Simulation summary

SrPbF6 (strontium hexafluoroplumbate) [R-3] by r2SCAN => Hill-averaged shear modulus G_H 23.28 GPa, polycrystalline Young's modulus (Hill) 60.67 GPa, elastic constant C11 90.08 GPa, elastic constant C12 35.18 GPa, elastic constant C13 20.58 GPa
In3B2N5 [C2/m] by PET-OMAD-S (machine-learned potential) (remark: without LO-TO splitting) => highest optical phonon frequency at Γ 935 cm-1
Zn6SSe2Te3 [Pmm2] by r2SCAN => bulk elastic modulus 58 GPa
Pt3Ni3Cd2 [Pmmm] by HSE06 => density of states within about 0.2 eV of the Fermi energy 0.263 states/eV per atom, degree of spin polarisation around E_F -17.55 %, maximum local spin moment 0.968 Bohr magnetons
Cr7Ga [I4/mmm] by r2SCAN (remark: doubtful) => elastic constant C13 43.60 GPa, elastic constant C33 246.6 GPa, elastic constant C44 127.0 GPa, maximum local spin moment 2.791 Bohr magnetons, Poisson's ratio from the Hill-averaged bulk and shear moduli 0.115, polycrystalline longitudinal sound velocity 6.322 km/s
WCo3 [Pm-3n], ferromagnetic by PBEsol => cell length a 4.529 angstrom, D_calc 12.89 g cm⁻³, average nearest-neighbour interatomic distance 2.331 angstrom
HgMn3Se3Te [P3m1], spins alternating (11-20) planes by HSE06 => theoretical VBM–CBM gap 1.35 eV
Ni6BBi2 [Fm-3m], uniaxial strain ∥ [110]: -1% by PET-OMAD-S (machine-learned potential) => strain-induced change in total energy -0.075 meV/atom, uniaxial stress (+ tensile, − compressive) -0.390 GPa
FePt (iron platinum) [R-3m] by rMS-RPBEl => density of states within about 0.2 eV of the Fermi energy 0.760 states/eV per atom, Fermi velocity averaged over the Fermi surface 4.661 10⁵ m/s, degree of spin polarisation around E_F -53.21 %, maximum local spin moment 3.020 Bohr magnetons [experiment: FePt (CuAuI type, P4/mmm): ordered moment 2.8 μB (for Fe, 300 K, ordered, moment parallel to c, neutron diffraction)]
Sr2UCu2S5 [C2/m], uniaxial strain ∥ [001]: +1% by HISS => theoretical VBM–CBM gap 1.72 eV
Nb2GeAs3 [P-4m2] by PBEsol+DMFT => theoretical VBM–CBM gap 0.00 eV
TiMoCo3Pt3 [P-4m2] by vdW-DF2 => density of states within about 0.2 eV of the Fermi energy 0.908 states/eV per atom, degree of spin polarisation around E_F -41.24 %, maximum local spin moment 1.340 Bohr magnetons
GeSb6S10 [R-3m] by B1WC => theoretical E_g (direct) 0.947 eV
ordered Hf2In0.5Ga0.5 [Cmmm], uniaxial strain ∥ [010]: +2.4% by PBEsol => theoretical VBM–CBM gap 0.00 eV
Co3PtCu [R3m] by PBEsol+DMFT => theoretical VBM–CBM gap 0.00 eV
Sc4SiGeS2 [P2/m] by MACE-MPA-0 (machine-learned potential) (remark: without LO-TO splitting) => highest optical phonon frequency at Γ 335 cm-1